Simulation summary

formula & space group & system & functional & remark & surface energy γ [J/m2] \\
\hline
Fe$_{3}$IrO$_{6}$ & R-3 & (11-20) face & DFT (r2SCAN) & - & 1.21 \\
Ni$_{4}$AlSi$_{3}$ & R3 & (11-23) face, NM calculation & DFT (r2SCAN) & - & 1.25 \\
Ca$_{4}$RuO$_{6}$ & R-3c & (11-20) face & DFT (r2SCAN) & - & 0.99 \\
Sr$_{4}$Mg$_{3}$Zn$_{5}$P$_{8}$ & P3m1 & (0001) face & DFT (r2SCAN) & - & 0.68 \\
RhIrAl$_{2}$ & P4/mmm & (101) face & DFT (r2SCAN) & - & 2.38 \\
NaCrP2S6 & Fdd2 & (010) surface & DFT (r2SCAN) & may be polar & 0.41 \\
MgTi4Mn2 & R-3m & (11-26) surface & DFT (r2SCAN) & - & 1.87 \\
NaNi4O8 & C2/m & (10-1) surface & DFT (r2SCAN) & perhaps lowered by a distortion & 0.72 \\
Ti2MnNiSi2 & P21/m & (101) surface & r2SCAN+rVV10 & - & 2.68 \\
Sr$_{2}$HI$_{2}$ & P-4m2 & (001) face & r2SCAN+rVV10 & - & 0.16 \\
Na$_{2}$SrGe & Fm-3m & (111) face & DFT (r2SCAN) & perhaps lowered by a distortion & 0.31 \\
HgSb$_{2}$S & R3m & (10-11) face & r2SCAN+rVV10 & - & 0.32 \\